crystal; space group; system; method; remark; result
PtRh3 (110); P4/mmm; 7.6 Å slab; r²SCAN; -; mean density of states in a window of roughly ±0.2 eV centred on EF 1.703 states/eV per atom
Rh2Sb; Pnma; -; rev-vdW-DF2; doubtful: it includes the strain energy of another functional's geometry; E_form 0.07 eV per atom
Bi2NiZr4 (101); I4/mcm; 11.5 Å slab; DFT-LDA; -; workfunction 3.81 eV
AuBiMgTe3; P21/m; Cd_{Mg}, 1 in every 4 substituted; DFT-LDA; -; mean density of states in a window of roughly ±0.4 eV centred on EF 0.236 states/eV per atom